DFT results

Within PBE, a sheet of Sb2Se3 is found to have a computed Eg^dir of 0.905 eV. Within rSCAN, a sheet of TiSnTeSSe2 (+2% biaxial strain in its plane) is found to have a computed Eg^dir of 0.237 eV. SnGeSi8 (#160) ((0001) biaxial strain, ε = +1.5%) was studied in PBEsol, where its strain energy Es equals 4.934 meV/atom and its avg. in-plane stress (+ = tension) equals 2.426 GPa. Within r2SCAN, ZrTa2C3 (P21/m) (+0.5% uniaxial strain along [001]) is found to have a volume per atom of 11.7 Å³/atom. Within MACE-MPA-0 (machine-learned potential), Ba2ZrTiO6 (P4/mmm) (+1% uniaxial strain along [110]) is found to have a volume per atom of 14.4 Å³/atom. Mg3CdZn4O8 (#6) was studied in r2SCAN+D3(BJ) (remark: doubtful: it includes the strain energy of another functional's geometry), where its heat of formation equals -2.03 eV atom⁻¹. Within PBE, GeSiO4 (#164) is found to have a lattice parameter along the a axis of 5.441 Å, a length of lattice vector c of 9.000 Å, a mass per unit volume of 2.370 g/cc and a mean nearest-neighbour distance of 1.661 Å. Mo3ReS8 (#187) was studied in PBE+D3(BJ), where its volume per atom equals 17.2 Å³/atom. TaNb3N4 (#25) was studied in PBE, where its bulk modulus equals 319 GPa. Ta3NbV2N6 (#150) ((0001) biaxial strain, ε = -0.8%) was studied in PET-OMat-S (machine-learned potential), where its volume per atom equals 10.7 Å³/atom. Measurements on unstrained H2O (ice I, P63/mmc) find a static permittivity of 99. Within PBE+D3(BJ), ice VIII (water) ((001) biaxial strain, ε = -0.5%) is found to have a static εr of 4.5. Within PBE, half-Heusler ScNiSb (#216) is found to have a Poisson's ratio νH in the Hill approximation of 0.235, a longitudinal sound velocity vl (polycrystalline) of 5.431 km s⁻¹, a transverse sound velocity vt of the polycrystalline aggregate of 3.197 km s⁻¹ and a Debye temperature ΘD from the average sound velocity of 395.4 K. Experimentally, unstrained Ga2O3 (corundum, R-3c) has a smallest direct gap of 5.32 eV. corundum-type gallium oxide (uniaxial strain ε = -1% along [0001]) was studied in LDA, where its computed Eg^dir equals 2.928 eV. Within PBEsol, LiCr3O8 (#58) (uniaxial strain ε = +1% along [001]) (remark: not the ground state) is found to have a maximum site-projected spin moment of 2.084 μ_B, a strain energy Es of 0.596 meV/atom and an applied uniaxial stress (σ > 0 for tension) of 1.700 GPa. When RbBr (Fm-3m) is measured, the band gap is 7.4 eV (rocksalt). Within GW (G0W0@PBE), rock-salt RbBr (Fm-3m) is found to have a computed Eg^dir of 6.830 eV. Within GFN1-xTB (tight binding), NbSi4C5 (#119) is found to have an electronic DOS in a window of about ±0.2 eV centered on the Fermi energy of 0.456 states/eV per atom, a Voigt–Reuss–Hill shear modulus of 90.03 GPa, an isotropic Young's modulus in the Voigt–Reuss–Hill (VRH) scheme of 230.7 GPa, a c11 of 333.1 GPa, a c12 of 67.95 GPa and a c13 of 126.3 GPa.